Simulation summary

* amorphous InGaZnO_x (In/Ga/Zn molar ratio 5/1/6), In atom (with a share of the trapped electrons; neighbours O at 2.11, 2.13, 2.16 and 2.65 Å; nearest metal In at 2.78 Å; 4.52 Å from the defect) at interstitial H (charge -1; as a hydroxyl; nearest metals Zn at 2.4 Å, In at 2.6 Å, In at 2.8 Å, In at 2.9 Å and In at 3.1 Å): r2SCAN meta-GGA (remark: such values missed their lab check, which had only other elements; a learned potential made the glass; metals trap two of the electrons, and in HSE06 such forms are almost never as stable as charge +1; includes a lasting rearrangement of the glass) ¹¹⁵In NQCC (C_Q) 251 MHz, EFG asymmetry parameter η 0.70
* clean ruthenium (0001) surface, inhibitor layer of benzoic acid (bound by PhCOOH → C7H5O2* + ½ H2), 1.57 nm² cell, 0.6 molecules per nm²: r²SCAN+rVV10 Φ 4.69 eV
* amorphous InGaZnO4 (cooled at 3 K/ps), In atom (with a share of the trapped electrons; neighbours O at 2.08, 2.26, 2.27 and 2.49 Å; nearest metal Ga at 2.61 Å; 1.78 Å from the defect) at an O vacancy (charge 0; the missing O was bonded to 1 In, 1 Ga and 1 Zn; nearest metals Ga at 1.5 Å, Zn at 1.8 Å, In at 1.8 Å, In at 3.4 Å and Zn at 3.4 Å): LAK on r²SCAN geometries (remark: such values missed their lab check, which had only other elements; a learned potential made the glass) ¹¹⁵In NQCC (C_Q) -418 MHz, EFG asymmetry parameter η 0.66
* orthorhombic Al2Ca3Si2 (space group No. 71), r2SCAN structure, axes a < b < c: r²SCAN + Boltzmann transport with a constant relaxation time (remark: this method missed its lab check on Hall coefficients for a constant mean free path; a component's sign depends on the scattering that is assumed; so anisotropic that a polycrystal's value can lie far from the mean) ordinary RH (B ∥ a, B → 0, 295 K) 3.40 ×10⁻¹⁰ m³/C, ordinary low-field Hall coefficient RH for B ∥ b at 295 K (negative for electrons) -0.860 ×10⁻¹⁰ m³/C, 295 K low-field ordinary Hall coefficient (B along c, electrons negative, holes positive) 4.67 ×10⁻¹⁰ m³/C, directional mean of the ordinary Hall coefficient for ωcτ ≪ 1 at 295 K (RH < 0 for electrons) 2.40 ×10⁻¹⁰ m³/C
* LaPd (space group Cmcm), r2SCAN structure, axes a < c < b: DFT (PBEsol) ballistic conductance per unit area across the (111) plane 0.645 ×10¹⁵ S/m²
* amorphous InGaZnO_x (In/Ga/Zn molar ratio 3/1/2), 12 Ga atoms, defect-free, quenched sample 3: r2SCAN meta-GGA (remark: not checked against measurements; a learned potential made the glass) σ of the initial-state Ga 1s CLS over atoms 0.21 eV, minimum initial-state ΔBE(Ga 1s) referenced to the average BE -0.39 eV, largest upward shift of the Ga 1s core-level binding energy from its site-averaged value (initial-state model) 0.34 eV
* amorphous SiBCN containing 8 atomic percent hydrogen (modeled as Si28B24N54C8H10), reaction B-N + H2 → B-H + H-N of one molecule with one B-N bond, at one 1.55 Å bond picked for a low transition state, with the attacked B bonded to 3 N, and the leaving N to 2 B and 1 Si at angles of 105° and 118° to the bond: r²SCAN+rVV10 (remark: this method missed its lab check on reaction energies; the glass is a bond-switching model; this glass's gap and easiest reactions may be those of defects) ΔE_rxn (vs. free molecule + empty glass, negative = favourable) -1.20 eV
* NiAl (space group Pm-3m), free-standing 3.04 nm thick (110) film, 15 atomic layers, with 8.6 H atoms/nm² adsorbed in an ordered layer on the top face, 300 K, current along [001]: r2SCAN meta-GGA (remark: not checked against measurements) Sharvin conductance per unit width 32.6 G₀/nm, Sharvin conductance per unit cross section GSh/A 0.832 ×10¹⁵ S/m², ballistic conductance per unit area normalised by its bulk value 0.842, CRTA conductivity divided by the bulk value at identical τ 0.692, ballistic conductance ratio G/G_clean (same crystallographic direction) 0.883
* the gas-phase dissociative electron attachment e⁻ + CuBr → Cu⁻ + Br: PBE0-D3(BJ)//ωB97X-D3(BJ) (remark: not checked against measurements; includes a large, rough spin-orbit shift) thermochemical onset at 0 K 2.11 eV
* the gas-phase dissociative ionization e⁻ + Htriaz → (CH3)2CHNHNNC(CH3)2 + H⁺ + 2 e⁻, parent molecule: 1,3-diisopropyltriazene: ωB97M-V//ωB97X-D3(BJ) thermochemical onset at 0 K 16.70 eV
* tetragonal (P42/nmc) HfO2 with La on 6.25% of the cation sites, Sc on 6.25% of the cation sites and compensating vacancies on 3.12% of the O sites, stress-free, one quasi-random Hf28La2Sc2O62 cell: r²SCAN+rVV10 (remark: this method missed its lab check; the tetragonal cell is distorted, and is tetragonal only on average) average clamped static dielectric constant 34.4, smallest eigenvalue of the static εr tensor at zero strain change 24.2, intermediate principal clamped static permittivity ε^S 32.8, highest principal component of the static clamped-strain permittivity 46.2
* m-HfO2, C_i center, net spin 1 μB at charge +3 and 0 μB at charge +2, in a metastable form at charge +2: HISS (remark: one charge is never the lowest (negative U); the host also self-traps holes; such values missed their lab check) Eem^vert (h⁺ capture, initial q = +2) 0.96 eV, Franck-Condon photoionization energy for hole release from charge +3 5.01 eV